Calculations on WCl5 adsorbed on a full inhibitor layer of acetic acid (bound by AcOH + NH2* → C2H3O2* + NH3; 4.3 per nm²) on amorphous Si3N4, surface groups: 4.3 NH2/nm² + 4.3 NH/nm² (1.16 nm² surface unit cell, gas-phase pressure of 10 Pa) with transition-state theory on optB88-vdW//r2SCAN+rVV10 (remark: not checked against measurements; one patch of a glass that a learned potential made; the slab has a lower form; with estimated vibrations) yield a log10 of the fractional coverage of physisorbed or chemisorbed intact molecules in equilibrium with the gas at 400 °C, not counting reactions of -6.2.